First-principles data

Within GGA-PBEsol, HgMg2Te4Zn [Pmm2] is found to have a mean electron effective mass of 0.10 m_e.
AlN4ScY2 [Pmmm] was studied in r²SCAN (remark: doubtful), where its mean electron effective mass equals 0.28 m_e.
Within HSE, AlAs2Ga3Sb2 [Pmm2] (remark: doubtful) is found to have a mean electron effective mass of 0.14 m_e.
AlSbTeZn [R3m] was studied in GGA-PBEsol, where its mean electron effective mass equals 0.11 m_e.
Within r²SCAN+rVV10, Au2S4W [I-42m] is found to have a mean electron effective mass of 0.47 m_e.
Cd3HgS7Zn3 [R3m] was studied in r²SCAN, where its mean electron effective mass equals 0.16 m_e.
Within r²SCAN+D3(BJ)-ATM, BeCdSSe [Pmn21] is found to have a mean electron effective mass of 0.24 m_e.
MgSe3Te2Zn4 [R3m] was studied in r²SCAN+rVV10, where its mean electron effective mass equals 0.14 m_e.
Within r²SCAN+D4, BaCaCO3F2 [P63/mmc] is found to have a mean electron effective mass of 1.09 m_e.
CsSe4TeTl [Cm] was studied in GGA-PBEsol, where its mean electron effective mass equals 0.26 m_e.
CdHgTe5Zn3 [R3m] was studied in r²SCAN, where its mean electron effective mass equals 0.08 m_e.
AlGa3S2Se4 [Cm] was studied in GGA-PBEsol, where its mean electron effective mass equals 0.22 m_e.